Calculated properties

GaInSSe [Ima2, #46]; LDA (remark: doubtful: it includes the strain energy of another functional's geometry); excess enthalpy over a mechanical mixture of I4/mcm InGaSe₂ and I4/mcm InGaS₂: 3.287 meV atom⁻¹